Calculated properties

non-crystalline Al₂O₃ carrying 7.2 OH per nm² of surface, C atom (bonded to 3 H and C; one of 8 alike) of intact adsorbed Ti(OiPr)4, 0.45 nm⁻² coverage | r2SCAN+rVV10 (remark: one small patch, and a learned potential made the glass; the surface is metastable, as it has a lower form; a bond of the surface opens) | bond length C-H 1.09 Å | bond length C-C 1.52 Å | height above the adsorbate-free surface's top heavy atom 1.5 Å
molybdenum [Im-3m], ordered alloy formed by replacing 1 out of every 16 Mo atoms with Re, neutral Mo₁₅Re supercell, space group Pm-3m, uniaxial tension along [100], transverse stresses relaxed | RPBE | true tensile stress (at 1% tensile strain) 3.63 GPa | true tensile stress (at 2.5% tensile strain) 8.77 GPa | true tensile stress (at 5% tensile strain) 16.0 GPa | true tensile stress (at 7.5% tensile strain) 21.3 GPa | true tensile stress (at 10% tensile strain) 25.0 GPa | true tensile stress (at 11.2% tensile strain) 26.0 GPa
In-Ga-Zn oxide (amorphous, 4:1:1 metal atomic ratio), O atom (bonded to 2 In and 2 Zn; 3.84 Å from the defect) at an O vacancy with one H 2.5 Å away (charge -1; as H on metal; the missing O was bonded to 4 In; the metals nearest to the vacant site are In at 1.9 Å, In at 2.0 Å, In at 2.0 Å, In at 2.4 Å and In at 3.7 Å) | DFT-r2SCAN (remark: such values missed their lab check; a learned potential made the glass; the structure isn't a minimum in HSE06; it may ionize in a larger cell; metals trap two of the electrons, and in HSE06 such forms are almost never as stable as charge +1; includes a lasting rearrangement of the glass) | quadrupole coupling C_Q of ¹⁷O 2.19 MHz | field-gradient asymmetry η 0.59
glassy Hf₂Si₂O₅N₂, reaction Hf-O + HCl → Hf-Cl + H-O of one molecule with one Hf-O bond, at one 2.04 Å bond picked for a low transition state, with the attacked Hf bonded to 2 N and 3 O, and the leaving O to 3 Hf at angles of 100° and 143° to the bond, before the molecule comes | r2SCAN+rVV10 (remark: a learned potential made the glass) | Bader charge of the attacked Hf 2.50 e | Bader charge of the leaving O -1.29 e
amorphous In-Ga oxide (In:Ga = 1:5), O atom (bonded to 1 In and 2 Ga; 3.89 Å from the defect) at interstitial H (charge -1; as a hydroxyl; nearest metals In at 2.5 Å, Ga at 2.6 Å, Ga at 2.6 Å, In at 3.0 Å and Ga at 3.2 Å) | HSE06 on r2SCAN geometries (remark: such values missed their lab check; a learned potential made the glass; metals trap two of the electrons, and in HSE06 such forms are almost never as stable as charge +1) | quadrupole coupling C_Q of ¹⁷O 5.09 MHz
bare Al(111), ordered monolayer of the alkyne C10H18 (R-C≡CH → RCC* + ½ H2, R = octyl), 4.15 molecules per nm², 2 per cell | rev-vdW-DF2 | number of gauche bonds in the tails 0 per cell | mean number of bonds to the surface 1.5 per molecule | mean bond length from the molecule's C to the surface's Al 2.09 Å
O-deficient site (V_O) with added F close to the a-Al₂O₃/a-SiO₂ interface, z = 0.5 Å into amorphous SiO₂, with z = 0 at interface 1 | DFT-HSE06 (remark: one site in one model; includes a wider rearrangement of the stack; not checked against measurements) | binding energy (positive if bound) relative to interstitial F 4.7 Å into the amorphous SiO2 (Fermi level at mid-gap of amorphous Al2O3) 3.72 eV | binding energy (positive if bound) relative to interstitial F 4.7 Å into the amorphous SiO2 (Fermi level at the CBM of amorphous Al2O3) 0.70 eV
In-Ga-Zn oxide (amorphous, 3:2:1 metal atomic ratio), In atom (bonded to 5 O; 2.93 Å from the defect) at interstitial H (charge -1; as a hydroxyl; nearest metals Ga at 2.5 Å, In at 2.7 Å, In at 2.9 Å, In at 2.9 Å and In at 3.0 Å) | HSE06 on r2SCAN geometries (remark: such values missed their lab check, which had only other elements; a learned potential made the glass; it may ionize in a larger cell; metals trap two of the electrons, and in HSE06 such forms are almost never as stable as charge +1; includes a lasting rearrangement of the glass) | quadrupole coupling C_Q of ¹¹⁵In -68 MHz